First-principles data

Q: What does r2SCAN give for an O atom (bonded to 2 In and 2 Zn; 2.68 Å from the defect) at interstitial H (charge -1; as H on metal; nearest metals Zn at 1.7 Å, Zn at 1.8 Å, In at 2.9 Å, Zn at 3.0 Å and Zn at 3.2 Å) in amorphous indium zinc oxide with an atomic In:Zn ratio of 1:2 (remark: not checked against measurements; a learned potential made the glass; usually not the lowest form at this charge; without the cell's charged background, about 0.2 eV higher per unit of positive charge; with the core hole its sign may differ)?
A: The O 1s binding energy shift in the initial-state approximation, relative to the O mean in the pristine film is -0.15 eV and the initial-state O 1s core-level binding energy shift relative to the same atom in the defect-free structure is -0.30 eV.

Task: estimate the HSE06 result for Ti at the Si position neighboring interstitial O (Ti_Si–O_i) in 4H-silicon carbide (4H polytype, charge +1, spin 1/2, on the quasi-cubic site of Si, about Cs symmetry, nucleus: Si with 4 C at 1.87 to 1.91 Å, 4.75 Å from the atom with the most spin) (remark: the isotropic part lacks core polarization).
Answer: ²⁹Si isotropic hf coupling (A_xx + A_yy + A_zz)/3 -16.4 MHz and axial spin-dipolar term b of the ²⁹Si A-tensor (A∥ = a_iso + 2b) -3.25 MHz

Task: estimate the PBEsol ΔSCF on r2SCAN+rVV10 geometries result for a Cl atom (bonded to O of the surface) of reacted Cl2 (split into Cl (on Hf) and Cl (on O)) on bare (001) surface of monoclinic HfO2 (adsorbed at an areal density of 0.95/nm²) (remark: its lab check passed, but had no case like this; the surface is metastable, as it has a lower form; other products may be lower; less sure, as electrons probably drifted into a level that the hole pulls down).
Answer: BE(Cl 2p3/2) relative to E_vac of the surface prior to adsorption (single-line experimental calibration) 206.41 eV

Q: What does ωB97M-V/SMD//B3LYP-D4 give for Si–N bond rupture upon NH3 attack on the silicon nitride model compound Si(NH2)3-NH2 in aqueous media (with 3 extra explicit water molecules and 1 M etchant, via an associative route) (remark: this method missed its lab check)?
A: The relative electronic energy of intermediate 3 (adduct, separated reactants as zero) is -21.9 kJ mol⁻¹, the ΔE_elec of TS4 (Si–N cleavage) vs. separated reactants is -11.1 kJ mol⁻¹ and the ΔE_elec of the product complex vs. separated reactants is -61.2 kJ mol⁻¹.

Q: What does HSE06 on r2SCAN+rVV10 geometries give for a bilayer of PtSSe (S-Pt-Se from the bottom) on PtSe2 in AbC BaC stacking (site letters run upward, cations lowercase and anions uppercase, layers constrained to equal in-plane lattice constants) (remark: not checked against measurements)?
A: The computed E_gap is 1.2 eV.

Q: What does r2SCAN with HSE06 band edges give for a Fe-on-Dy substitution in bixbyite Dy2O3 (at the 8a Wyckoff position with 6 O nearest neighbours, average distance 2.28 Å) (remark: a charge may not be stable; this method missed its lab check)?
A: The lowest stable net charge is -2 e.

Q: What does HISS give for a germanium vacancy close to the Ge(001)/SiO2 interface (0.8 Å into the Ge from interface 1, at a site bonded to 2 Ge + 2 O) (remark: one site in one model; shallow levels aren't counted; a nearby site is lower; a lower state of another sort isn't counted; includes a wider rearrangement of the stack; the carrier is trapped on other atoms nearby)?
A: The equilibrium charge state at E_F = E_VBM of Ge is 0.00 e and the stable defect charge at the n-type limit of the Ge gap (E_F = E_CBM) is -2 e.

Q: What does r2SCAN give for an O atom (bonded to 3 In and 1 Ga; to 2 In and 1 Ga without the defect; 3.33 Å from the defect) at interstitial H (charge +1; as a hydroxyl; nearest metals Ga at 2.6 Å, In at 2.7 Å, In at 2.7 Å, Ga at 3.0 Å and Zn at 3.4 Å) in amorphous-phase InGaZnO4 (remark: not checked against measurements; a learned potential made the glass; includes a lasting rearrangement of the glass; without the cell's charged background, about 0.2 eV higher per unit of positive charge; with the core hole its sign may differ)?
A: The O 1s binding energy shift in the initial-state approximation, relative to the O mean in the pristine film is -0.19 eV and the initial-state O 1s core-level binding energy shift relative to the same atom in the defect-free structure is 0.23 eV.

Task: estimate the r2SCAN+rVV10 result for a free-standing (001) film of 6 cation layers cut from monoclinic (P21/c) HfO2 (2×1 cell, bare, doped with 1 Ce for Hf per 53 Å² cell, dopants in the middle layers) (remark: not checked against measurements; the k-mesh can miss a band edge).
Answer: IP (average of both sides) 7.41 eV, electron affinity χ (two-surface average) 5.45 eV and computed E_gap (counting any surface states) 2.0 eV

Q: What does PBEsol on rescaled r2SCAN geometries give for an isolated 1.19 nm thick (111) slab of cubic silver (Fm-3m) (5 atomic layers thick, top surface covered by an ordered nitrogen overlayer at 6.9 atoms nm⁻²) (remark: functionals differ widely on its moments)?
A: The Fermi-level DOS normalized per conductor atom is 0.377 states/(eV atom).

Q: What does r2SCAN on r2SCAN+rVV10 geometries give for a surface N atom (bonded to 3 Ga, and to Ta of the adsorbate; 0.1 Å above the adsorbate-free surface's top heavy atom; one of 2 alike) beside intact adsorbed TaCl5 on bare GaN(10-10) (coverage 1.01 per nm²) (remark: partly dissociated, with a bond stretched by over 18%)?
A: The atoms-in-molecules (AIM) charge on N in the ground state is -1.54 e and the atoms-in-molecules (AIM) charge on N with the core vacancy present and its charge counted is -1.32 e.

Q: What does r2SCAN give for Ti on Ga's site with added H near the interface of amorphous Al2O3 on β-Ga2O3(-201) (2.3 Å into β-Ga2O3 from interface 1) (remark: one site in one model; its depth differs with its charge; this method missed its lab check)?
A: The O–H interatomic distance, q = +2 is 0.976 angstrom, the harmonic O-H stretch frequency at charge +2 is 3570 1/cm, the anharmonic O–H stretching frequency, charge state +2 is 3366 1/cm, the harmonic ν(O-D) at q = +2 is 2599 1/cm and the anharmonic O-D LVM wavenumber, q = +2 is 2491 1/cm.

Q: What does r2SCAN give for a neutral Si vacancy in IrSi (Pnma) (rich limits set by the pure elements or spontaneous vacancies, ignoring other compounds) (remark: not checked against measurements)?
A: The Ir-rich formation energy is 2.06 eV and the Si-rich formation energy is 3.52 eV.

Task: estimate the PBE0-D3(BJ)//ωB97X-D3(BJ) result for the reactant complex of the gas-phase protolysis AlF3 + CH3CH2OH → Al(CH3CH2O)F2 + HF (singlet) (remark: not checked against measurements).
Answer: relative enthalpy at 298 K (vs. separated reactants) -145.0 kJ mol⁻¹

Task: estimate the HSE06 result for a substitutional Ge at the Ga dangling-bond site (three N neighbours) near the interface between SiO2 and the polar faces of GaN (0.6 Å deep in GaN, interface 1, Ga-face (0001) GaN/SiO2) (remark: one site in one model).
Answer: net spin magnetic moment in charge state 0 0.00 Bohr magnetons, closest-neighbor bond length of the Ge atom, to N, charge state 0 2.026 angstrom and IAO partial charge on Ge (charge state 0) 0.65 e

Task: estimate the r2SCAN+rVV10 result for Si2H6 on OH/H-terminated Ge(100)-(2×1), one of each per dimer, with the OH groups all on one side of the dimer row (coverage 0.78 per nm², reacted: split into SiOH3 (with OH from the surface, on Ge) and SiH4 (unbound), 1 Si-H and 1 Si-Si bonds opened and 1 Si-H bond formed) (remark: not checked against measurements; other products may be lower).
Answer: reactive adsorption energy relative to the gas-phase molecule (negative = exothermic) -1.47 eV